DFT results

Formula, Case, Theory, Remark, Result
interface between a-Ta0.6Sc0.4O2.1 and ML MoS2, -, dielectric-dependent PBE0, a learned potential made the glass; this method failed its lab check, computed insulator gap 5.886 eV
Pnma Ni3B(010) on Fm-3m LaSe(100), -, r2SCAN+rVV10, -, work of separation 2.96 J/m²; shortest distance across 2.31 Å; contact potential 1.99 eV
interface between a-Ta0.8Dy0.2O1.97N0.22 and 4H-SiC, -, dielectric-dependent PBE0, a learned potential made the glass; 4f levels left out, computed insulator gap 4.934 eV
4H-SiC(000-1)/TaC interface, -, r2SCAN with HSE06 band edges, this method failed its lab check, electron barrier 0.30 eV; hole barrier 2.84 eV
Ta3AlC2(0001)/CaNb2O6(010) interface, -, r2SCAN+rVV10 with HSE06 band edges, this method failed a lab check: a barrier's change between two metals on one substrate, electron barrier 1.04 eV; hole barrier 4.24 eV
vertical PtTe2/PtSeTe heterostructure of monolayers, -, r2SCAN+rVV10 with HSE06 band edges, this method failed a lab check: barrier for holes, hole barrier from the lower sheet into the upper -0.292 eV
Immm V3B4(001) on R3m KBrO3(11-20), -, r2SCAN+rVV10, -, shortest distance across 1.84 Å; interface dipole 0.01 eV
"Ge in place of Si at the interface of CoSi2(111) on Si(111), type A", 1.95×10¹⁴ per cm², r²SCAN, the contact is strongly strained; an idealized interface; this method failed its lab check, "energy relative to the main interface site (in place of Si, in the interior of CoSi2) 0.65 eV"
amorphous Ga0.8Si0.2O0.97N0.42 on 4H-SiC, -, dielectric-dependent PBE0, a learned potential made the glass, computed insulator gap 4.004 eV
Cu2CdSnTe4(101)/GaP(110) heterostructure, -, r2SCAN+rVV10 with HSE06 band edges, -, valence offset (film less substrate) 0.84 eV; conduction offset (film less substrate) -0.86 eV
P-3m1 Ca(OH)2(0001) on Im-3m Fe(111), -, r2SCAN+rVV10, this method missed its lab check, electronic permittivity of the film along the normal 2.49
interface between a-Sr0.6Sc0.4O1.2 and 4H-SiC, -, dielectric-dependent PBE0, a learned potential made the glass, computed insulator gap 4.940 eV